DFT (r2SCAN) run on Ni₂CoNb (P4/mmm) finished: average volume of niobium atoms by Bader partitioning = 12.1 Å³, average volume of cobalt atoms by Bader partitioning = 11.8 Å³, average volume of nickel atoms by Bader partitioning = 11.8 Å³